Computed values

At the DFT (r2SCAN) level, InAu2Ni in No. 123 shows a density of 14.19 g/cc, a mean NN distance of 2.732 Å, a lattice constant a of 3.203 Å, a lattice constant c of 6.472 Å and an In-site bond length averaged over the 12 nearest neighbours of 3.001 Å. According to DFT (r2SCAN), Au4Fr4SeS3 in No. 44 has a density of 7.022 g/cc, a mean NN distance of 2.775 Å, a lattice constant a of 7.262 Å, a b-axis lattice constant of 13.89 Å, a lattice constant c of 8.696 Å and an average bond length from Se to its 2 closest atoms of 2.439 Å. According to DFT (r2SCAN), Nb3TiC4 in No. 221 has a density of 7.071 g/cc, a mean NN distance of 2.224 Å, a lattice constant a of 4.448 Å and a Ti-site bond length averaged over the 6 nearest neighbours of 2.224 Å. At the hybrid DFT (HSE06) level, Ca2SeH2 in No. 164 shows a density of 2.857 g/cc, a mean NN distance of 2.432 Å, a lattice constant a of 4.050 Å, a lattice constant c of 6.593 Å and a Ca-site bond length averaged over the 4 nearest neighbours of 2.428 Å. According to DFT-PBEsol, Ga2InCu3Te6 in No. 8 has a density of 6.044 g/cc, a mean NN distance of 2.571 Å, a lattice constant a of 7.404 Å, a b-axis lattice constant of 12.87 Å, a lattice constant c of 7.402 Å and an angle β between the conventional lattice vectors a and c of 109.5 °. At the DFT (r2SCAN) level, Ga2InN2As in No. 44 shows a density of 6.308 g/cc, a mean NN distance of 2.088 Å, a lattice constant a of 3.201 Å, a b-axis lattice constant of 11.63 Å, a lattice constant c of 5.051 Å and a N-site bond length averaged over the 4 nearest neighbours of 2.027 Å. According to DFT (r2SCAN), YScMg in No. 107 has a density of 3.272 g/cc, a mean NN distance of 3.173 Å, a lattice constant a of 3.615 Å, a lattice constant c of 12.29 Å and a Sc-site bond length averaged over the 14 nearest neighbours of 3.487 Å. At the DFT (r2SCAN) level, Hg3MgTeSe3 in No. 8 shows a density of 6.816 g/cc, a mean NN distance of 2.640 Å, a lattice constant a of 8.813 Å, a b-axis lattice constant of 8.807 Å, a lattice constant c of 7.606 Å and an angle β between the conventional lattice vectors a and c of 125.1 °. According to hybrid DFT (HSE06), In2Al2NAs3 in P-4m2 has a density of 4.930 g/cc, a mean NN distance of 2.370 Å, a lattice constant a of 3.973 Å, a lattice constant c of 11.14 Å and a N-site bond length averaged over the 4 nearest neighbours of 2.257 Å. According to DFT-PBEsol, LaY2Ga in Pmm2 has a density of 5.856 g/cc, a mean NN distance of 3.160 Å, a lattice constant a of 3.586 Å, a b-axis lattice constant of 4.125 Å, a lattice constant c of 7.407 Å and a Ga-site bond length averaged over the 12 nearest neighbours of 3.310 Å. At the DFT (r2SCAN) level, PdTi in No. 129 shows a density of 8.156 g/cc, a mean NN distance of 2.611 Å, a lattice constant a of 3.220 Å, a lattice constant c of 6.061 Å and a Ti-site bond length averaged over the 14 nearest neighbours of 2.924 Å. According to DFT (r2SCAN), SrCaSn3O8 in Cm has a density of 5.428 g/cc, a mean NN distance of 2.106 Å, a lattice constant a of 11.62 Å, a b-axis lattice constant of 6.399 Å, a lattice constant c of 5.374 Å and an angle β between the conventional lattice vectors a and c of 110.4 °. According to DFT (r2SCAN), InLaSi in No. 47 has a density of 6.106 g/cc, a mean NN distance of 2.776 Å, a lattice constant a of 4.421 Å, a b-axis lattice constant of 4.451 Å, a lattice constant c of 7.788 Å and an In-site bond length averaged over the 3 nearest neighbours of 2.640 Å. According to DFT (r2SCAN), GaAl3Au4Mg4 in No. 215 has a density of 7.245 g/cc, a mean NN distance of 2.672 Å, a lattice constant a of 6.192 Å, an average bond length from Ga to its 4 closest atoms of 2.709 Å and an average bond length from Al to its 4 closest atoms of 2.672 Å. At the DFT (r2SCAN) level, CuAg2KO2 in No. 139 shows a density of 5.861 g/cc, a mean NN distance of 2.137 Å, a lattice constant a of 4.737 Å, a lattice constant c of 8.850 Å and an Ag-site bond length averaged over the 4 nearest neighbours of 2.405 Å. At the DFT (r2SCAN) level, GaSc3AlN5 in No. 160 shows a density of 4.835 g/cc, a mean NN distance of 2.166 Å, a lattice constant a of 3.089 Å, a lattice constant c of 37.61 Å and an Al-site bond length averaged over the 6 nearest neighbours of 2.110 Å. According to DFT (r2SCAN), CoRbF6 in No. 166 has a density of 3.562 g/cc, a mean NN distance of 1.896 Å, a lattice constant a of 7.530 Å, a lattice constant c of 7.358 Å and a Co-site bond length averaged over the 6 nearest neighbours of 1.748 Å. According to DFT (r2SCAN), AlCu5Ag2 in No. 139 has a density of 8.740 g/cc, a mean NN distance of 2.653 Å, a lattice constant a of 5.349 Å, a lattice constant c of 7.444 Å and a Cu-site bond length averaged over the 12 nearest neighbours of 2.660 Å. According to hybrid DFT (HSE06), VCu2KO4 in No. 121 has a density of 4.444 g/cc, a mean NN distance of 1.932 Å, a lattice constant a of 5.363 Å, a lattice constant c of 7.305 Å and a Cu-site bond length averaged over the 4 nearest neighbours of 2.122 Å. According to DFT (r2SCAN), Au3In in Pm-3m has a density of 15.93 g/cc, a mean NN distance of 2.963 Å, a lattice constant a of 4.190 Å and an Au-site bond length averaged over the 12 nearest neighbours of 2.963 Å. At the DFT (r2SCAN) level, AcNaSeTe in No. 160 shows a density of 5.607 g/cc, a mean NN distance of 3.182 Å, a lattice constant a of 4.642 Å, a lattice constant c of 21.74 Å and a Na-site bond length averaged over the 6 nearest neighbours of 3.246 Å. According to DFT (r2SCAN), GaSc4C2Sb in No. 187 has a density of 4.663 g/cc, a mean NN distance of 2.478 Å, a lattice constant a of 3.365 Å, a lattice constant c of 14.35 Å and a Ga-site bond length averaged over the 12 nearest neighbours of 3.189 Å. At the DFT (r2SCAN) level, In2Ni4Au2BC in No. 139 shows a density of 10.92 g/cc, a mean NN distance of 2.135 Å, a lattice constant a of 5.570 Å, a lattice constant c of 8.637 Å and an Au-site bond length averaged over the 2 nearest neighbours of 2.159 Å. At the DFT (r2SCAN) level, Sn2Mg2GeO8 in No. 5 shows a density of 5.303 g/cc, a mean NN distance of 1.969 Å, a lattice constant a of 10.07 Å, a b-axis lattice constant of 5.936 Å, a lattice constant c of 5.221 Å and an angle β between the conventional lattice vectors a and c of 102.3 °. At the DFT (r2SCAN) level, Al2ScF9 in No. 164 shows a density of 2.854 g/cc, a mean NN distance of 1.818 Å, a lattice constant a of 5.269 Å, a lattice constant c of 6.531 Å, an average bond length from Al to its 6 closest atoms of 1.807 Å and an average bond length from Sc to its 6 closest atoms of 1.999 Å. At the hybrid DFT (HSE06) level, Zn2CdRbCsO4 in No. 8 shows a density of 5.668 g/cc, a mean NN distance of 2.228 Å, a lattice constant a of 14.24 Å, a b-axis lattice constant of 3.437 Å, a lattice constant c of 6.543 Å and an angle β between the conventional lattice vectors a and c of 105.9 °. At the hybrid DFT (HSE06) level, TiCa4SiO8 in No. 65 shows a density of 3.787 g/cc, a mean NN distance of 1.961 Å, a lattice constant a of 5.194 Å, a b-axis lattice constant of 11.85 Å, a lattice constant c of 5.190 Å and an average bond length from Si to its 6 closest atoms of 1.786 Å. At the DFT-PBEsol level, lead(IV) oxide in No. 141 shows a density of 8.202 g/cc, a mean NN distance of 2.171 Å, a lattice constant a of 4.239 Å, a lattice constant c of 10.78 Å and a closest interatomic contact involving lead of 2.171 Å. When PbO2 (plattnerite (tetragonal), P42/mnm) is measured, the density is 9.4 g/cm³. At the DFT (r2SCAN) level, TaNbW2Mo8 in P-1 shows a density of 12.17 g/cc, a mean NN distance of 2.729 Å, a lattice constant a of 5.268 Å, a b-axis lattice constant of 6.349 Å, a lattice constant c of 6.931 Å and an average bond length from Nb to its 8 closest atoms of 2.770 Å. At the DFT (r2SCAN) level, PbGeSiN4 in Imma shows a density of 7.819 g/cc, a mean NN distance of 1.902 Å, a lattice constant a of 6.034 Å, a b-axis lattice constant of 6.049 Å, a lattice constant c of 8.471 Å and a Pb-site bond length averaged over the 6 nearest neighbours of 2.212 Å. According to DFT-PBEsol, PbIn2I5Cl in No. 1 has a density of 5.276 g/cc, a mean NN distance of 2.879 Å, a lattice constant a of 7.638 Å, a b-axis lattice constant of 7.766 Å, a lattice constant c of 7.819 Å and an average I nearest-neighbor distance of 2.924 Å. According to DFT (r2SCAN), WV4Ti in No. 216 (biaxially strained by -1% in the (001) plane) has a density of 8.502 g/cc, a mean NN distance of 2.592 Å, a shortest center-to-vertex distance in the Ti coordination polyhedron of 2.881 Å, a distance from titanium to the furthest atom in its first coordination sphere of 3.023 Å and an ε_zz (z normal to the (001) plane) of 1.245 %.